{"formula": "Si", "case": "arsenic–vacancy pair (V_Si–As_Si), charge 0, spin 1/2, about Cs symmetry, nucleus: Si with 3 Si at 2.36 to 2.49 Å, 3.66 Å from the atom with the most spin, mean of 2 alike", "xc": "r²SCAN on HSE06 geometries", "remark": "the isotropic part lacks core polarization", "²⁹Si isotropic hyperfine coupling constant [MHz]": -33.9, "²⁹Si anisotropic hyperfine parameter b (with A∥ = a + 2b) [MHz]": -1.86}
{"formula": "PO_ads → O_ads + P_ads on the (111) surface of iridium", "xc": "optB88-vdW//rev-vdW-DF2", "remark": "the same calculation in rev-vdW-DF2 missed its lab check", "E_a from the adsorbed reactant [eV]": 1.46}
{"formula": "CH2C(O)CCHCHC* + O* -> CHC(O)CCHCHC* + OH* on Rh (211)", "xc": "optB88-vdW//rev-vdW-DF2", "remark": "not checked against measurements", "reaction energy E_rxn, non-interacting separate adsorbates [eV]": -0.01}
{"formula": "amorphous Si3N4 with 4.3 NH2 and 4.3 NH per nm²", "case": "reaction Mo(CO)6 → Mo(CO)5* + CO at a full inhibitor layer of trichloro(propyl)silane (bound by Si(nPr)Cl3 + H* → SiC3H7Cl2* + HCl; 2.6 per nm²), 1.16 nm² cell, gas at 10 Pa", "xc": "transition-state theory on optB88-vdW//r²SCAN+rVV10", "remark": "not checked against measurements; its edge-sharing tetrahedra may be unusually reactive; one patch of a glass that a learned potential made; the slab has a lower form; with estimated vibrations", "Arrhenius activation energy for reaction from the adsorbed state (250 °C) [eV]": 2.42, "log10 of the rate constant from the adsorbed state in s⁻¹ at 250 °C": -11.1, "log10 of the back-reaction rate constant in s⁻¹ at 250 °C": 5.4, "log10 of the reactive sticking probability at 250 °C": -20.8}